{"formula": "monoclinic HfO2", "sg": "P21/c", "case": "interstitial Mo, charge -1, spin 1/2, about C1 symmetry, nucleus: Hf with 7 O at 2.12 to 2.27 Å and 1 Mo at 2.53 Å, 2.53 Å from the atom with the most spin", "xc": "hybrid DFT (HSE06)", "remark": "hardly checked against measurements for such a metal; the isotropic part lacks core polarization", "principal ¹⁷⁷Hf hyperfine value (smallest in size) [MHz]": 7.12, "principal ¹⁷⁷Hf hyperfine value (middle in size) [MHz]": 8.55, "principal ¹⁷⁷Hf hyperfine value (largest in size) [MHz]": 9.60}